DFT results

Calculations on a substitutional Ir impurity at the Si site in 4H-SiC (4H polytype, hexagonal (h) Si site, charge +1, no free-carrier scattering, 1e20 defects/cm³) with r2SCAN + T-matrix and Boltzmann transport (remark: this method missed its lab check on dopants that give free carriers; the defect's scattering is probably a little low) yield an average inverse relaxation time for phonon-defect scattering at 2 THz (force-constant change ΔK only) of 0.049 ns⁻¹, an average inverse relaxation time for phonon-defect scattering at 3 THz (force-constant change ΔK only) of 0.27 ns⁻¹, an average inverse relaxation time for phonon-defect scattering at 4 THz (force-constant change ΔK only) of 0.97 ns⁻¹, an average inverse relaxation time for phonon-defect scattering at 6 THz (force-constant change ΔK only) of 10 ns⁻¹, an average inverse relaxation time for phonon-defect scattering at 8 THz (force-constant change ΔK only) of 110 ns⁻¹ and an average inverse relaxation time for phonon-defect scattering at 12 THz (force-constant change ΔK only) of 54 ns⁻¹.

Calculations on a substitutional Na impurity at the Al site in 2H-AlN (charge -2, no free-carrier scattering, 1e20 defects/cm³) with PBEsol (partly with r2SCAN force constants) + T-matrix and Boltzmann transport (remark: the same calculation in r2SCAN missed its lab check on dopants that give free carriers; the defect's scattering is probably a little low) yield an average inverse relaxation time for phonon-defect scattering at 2 THz (force-constant change ΔK only) of 0.63 ns⁻¹, an average inverse relaxation time for phonon-defect scattering at 3 THz (force-constant change ΔK only) of 3.9 ns⁻¹, an average inverse relaxation time for phonon-defect scattering at 4 THz (force-constant change ΔK only) of 26 ns⁻¹, an average inverse relaxation time for phonon-defect scattering at 6 THz (force-constant change ΔK only) of 160 ns⁻¹, an average inverse relaxation time for phonon-defect scattering at 8 THz (force-constant change ΔK only) of 120 ns⁻¹ and an average inverse relaxation time for phonon-defect scattering at 12 THz (force-constant change ΔK only) of 120 ns⁻¹.

Calculations on a substitutional Nb impurity at the Zn site in wurtzite ZnO (charge +3, no free-carrier scattering, 1e20 defects/cm³) with PBEsol (partly with r2SCAN force constants) + T-matrix and Boltzmann transport (remark: the same calculation in r2SCAN missed its lab check on dopants that give free carriers; the defect's scattering is probably a little low; the change in the bonds probably reaches beyond the atoms calculated) yield an average inverse relaxation time for phonon-defect scattering at 1.5 THz (force-constant change ΔK only) of 13 ns⁻¹, an average inverse relaxation time for phonon-defect scattering at 2 THz (force-constant change ΔK only) of 51 ns⁻¹, an average inverse relaxation time for phonon-defect scattering at 3 THz (force-constant change ΔK only) of 100 ns⁻¹ and an average inverse relaxation time for phonon-defect scattering at 4 THz (force-constant change ΔK only) of 94 ns⁻¹.